DFT results

Formula; Symmetry; System; Functional; Remark; Result
Pb3Cd3S2Se4; P4mm; -; r²SCAN; doubtful: the result may have an error that comes from the set-up or the analysis; longest distance from Pb to its first shell of neighbours 3.254 Å
Pb2Si; Imm2; -1.5% uniaxial strain along [100]; r²SCAN; -; "longest distance from Pb to its first shell of neighbours 3.000 Å; mean transverse strain 0.550 %"
Pb4SSe2Te; Pmm2; under biaxial strain of -1.5% in the (001) plane; rev-vdW-DF2; -; "longest distance from Pb to its first shell of neighbours 3.384 Å; strain normal to the (001) plane 0.552 %"
lead zirconate titanate 50/50; Pmm2; ε_[001] = -1%, uniaxial; PBE; -; "longest distance from Pb to its first shell of neighbours 2.565 Å; mean transverse strain 0.254 %"
PbPd2O3; Cmmm; at 4 GPa; r²SCAN; -; "longest distance from Pb to its first shell of neighbours 2.707 Å; change in volume -4.746 %"
Pb3CdSeTe3; Pmmm; -1.2% uniaxial strain along [010]; PBEsol; -; "longest distance from Pb to its first shell of neighbours 3.226 Å; mean transverse strain 0.093 %"
KScPb2O6; Amm2; at 8 GPa; r²SCAN; -; "longest distance from Pb to its first shell of neighbours 2.179 Å; change in volume -6.840 %"
lead dibromide; Cmce; under biaxial strain of -0.5% in the (001) plane; rev-vdW-DF2; -; longest distance from Pb to its first shell of neighbours 3.056 Å
BaPbTi2O6; Pmm2; -; PBEsol; -; longest distance from Pb to its first shell of neighbours 2.800 Å
SnPbGeSi; Pmm2; -; PBEsol; -; longest distance from Pb to its first shell of neighbours 2.710 Å
Pb2SSe; P2_1/m; ε_[001] = -1.2%, uniaxial; PBE; -; "longest distance from Pb to its first shell of neighbours 3.112 Å; mean transverse strain 0.405 %"
Au2PbP2; Cmcm; under biaxial strain of +1.5% in the (001) plane; PBEsol; -; "longest distance from Pb to its first shell of neighbours 3.302 Å; strain normal to the (001) plane -0.822 %"
lead zirconium oxide; Amm2; -; PBEsol; -; longest distance from Pb to its first shell of neighbours 2.642 Å
Pb3S2Se; Immm; ε_[100] = -1.5%, uniaxial; PBEsol; -; "longest distance from Pb to its first shell of neighbours 3.032 Å; mean transverse strain 0.485 %"
PbBi; C2/m; +1% uniaxial strain along [100]; PBE; -; "longest distance from Pb to its first shell of neighbours 3.418 Å; mean transverse strain -0.480 %"
BaSr3Pb4; Cm; under biaxial strain of +1% in the (001) plane; PBE; -; "longest distance from Pb to its first shell of neighbours 3.863 Å; strain normal to the (001) plane -0.562 %"
Rb2PbO3; Cmcm; -; PBEsol; -; longest distance from Pb to its first shell of neighbours 2.192 Å
Pb2SeSO6; Pm; under biaxial strain of +2% in the (010) plane; PBEsol; -; "longest distance from Pb to its first shell of neighbours 2.998 Å; strain normal to the (010) plane -1.223 %"
cerussite (PbCO3); Pnma; -; PBE; -; longest distance from Pb to its first shell of neighbours 2.803 Å
SnPbGeSi3N8; Pm; under biaxial strain of -2% in the (001) plane; PBE; -; "longest distance from Pb to its first shell of neighbours 2.248 Å; strain normal to the (001) plane 1.386 %"
Pb3ZrTi2O9; Pmm2; under biaxial strain of -2% in the (100) plane; r²SCAN; -; "longest distance from Pb to its first shell of neighbours 2.892 Å; strain normal to the (100) plane 1.546 %"
PbSn; F222; +0.5% biaxial strain in the (100) plane; PBEsol; -; "longest distance from Pb to its first shell of neighbours 3.230 Å; strain normal to the (100) plane -0.266 %"
SrPbTi2O6; Imm2; ε_[001] = +3%, uniaxial; PBE; -; "longest distance from Pb to its first shell of neighbours 3.406 Å; mean transverse strain -0.328 %"
PbZnSeTe; Fmmm; at 4 GPa; PBEsol; -; "longest distance from Pb to its first shell of neighbours 2.981 Å; change in volume -14.43 %"
MgPb2Se2Te; Imm2; -; PBEsol; -; longest distance from Pb to its first shell of neighbours 3.247 Å
Pb2SnSe3; Pmmm; -; PBEsol; -; longest distance from Pb to its first shell of neighbours 3.231 Å
Pb7SeTe6; C2/m; under biaxial strain of +1.6% in the (001) plane; PBEsol; -; "longest distance from Pb to its first shell of neighbours 3.289 Å; strain normal to the (001) plane -1.388 %"
ZrPbSi2O8; Pmmm; at 7.5 GPa; PBE; -; "longest distance from Pb to its first shell of neighbours 2.121 Å; change in volume -3.754 %"
cotunnite-type lead difluoride; -; -; PBEsol; -; longest distance from Pb to its first shell of neighbours 2.605 Å
Pb2HfTiO6; Pmm2; under biaxial strain of +0.5% in the (100) plane; PBEsol; -; "longest distance from Pb to its first shell of neighbours 2.896 Å; strain normal to the (100) plane -0.351 %"
Pb2SiC; Pmm2; -3.6% uniaxial strain along [001]; rev-vdW-DF2; -; "longest distance from Pb to its first shell of neighbours 3.183 Å; mean transverse strain 1.088 %"
Pb3SnS2Se2; Pmmm; -; PBE; -; longest distance from Pb to its first shell of neighbours 3.082 Å